Crystal & Case & Theory & Remark & Stable charge with the Fermi level at the VBM of amorphous InGa3Zn2O8 [e] & Stable charge with the Fermi level at the CBM of amorphous InGa3Zn2O8 [e] \\
\hline
Zn on Al's site near the interface of amorphous Al2O3 on amorphous InGa3Zn2O8 & 0.2 Å into the amorphous InGa3Zn2O8 from interface 1, at a site bonded to 5 O & HISS & one site in one model; shallow levels aren't counted & 1 & -1 \\